[HSEsol] (10-11) Ti2Ta surface (P6/mmm, No. 191), 4.5 Å thick (remark: doubtful: it includes the strain energy of another functional's geometry): surface energy = 2.38 J/m2
[DFT-r2SCAN] (10-10) LaC8 surface (P6/mmm, No. 191), 8.6 Å thick: surface energy = 2.22 J/m2
[PET-OMat-S (machine-learned potential)] (010) CdZnS2 surface (Pmc21, No. 26), 20.6 Å thick: surface energy = 0.36 J/m2
[PBEsol+U] (110) CuAsO4 surface (I41md, No. 109), 4.5 Å thick (remark: doubtful: it includes the strain energy of another functional's geometry): surface energy = 0.34 J/m2
[MS1] (010) ScVO4 surface (P2/c, No. 13), 10.4 Å thick (remark: doubtful: it includes the strain energy of another functional's geometry): surface energy = 0.30 J/m2
[DFT-PBEsol] (10-10) Al3PAs2 surface (P63mc, No. 186), 6.9 Å thick: surface energy = 0.74 J/m2
[DFT-HSE06] YbBr2 (Pnnm), (110) surface, 9.3 Å film: surface energy = 0.18 J/m2
[PET-OMAD-S (machine-learned potential)] (11-20) NbTi2SiC4 surface (P3m1, No. 156), 8.1 Å thick: surface energy = 1.94 J/m2
[DFT (LDA)] (100) CaNi2Ga2 surface (I4/mmm, No. 139), 8.1 Å thick (remark: doubtful: it includes the strain energy of another functional's geometry): surface energy = 1.36 J/m2
[HSE12s+SOC] TiNi2Sn (Fm-3m), (110) surface, 8.5 Å film (remark: doubtful: it includes the strain energy of another functional's geometry): surface energy = 1.83 J/m2
[DFT-r2SCAN] (100) La4CoTe2 surface (I4/mmm, No. 139), 9.7 Å thick: surface energy = 0.58 J/m2
[DFT (LDA)] (010) Cd3S2Te surface (Imm2, No. 44), 12.8 Å thick (remark: doubtful: it includes the strain energy of another functional's geometry): surface energy = 0.51 J/m2
[PBEsol+SOC] (100) CoPtNi2 surface (I-4m2, No. 119), 3.6 Å thick (remark: doubtful: it includes the strain energy of another functional's geometry): surface energy = 2.53 J/m2
[PET-OMat-S (machine-learned potential)] (11-20) α-Zr2N2S surface, 3.6 Å thick: surface energy = 1.34 J/m2
[DFT-HSE06] (100) CaRhSi surface (P4/nmm, No. 129), 4.1 Å thick (remark: doubtful: it includes the strain energy of another functional's geometry): surface energy = 1.25 J/m2
[DFT-r2SCAN] (110) Zn3Al surface (P4/mmm, No. 123), 7.8 Å thick: surface energy = 1.05 J/m2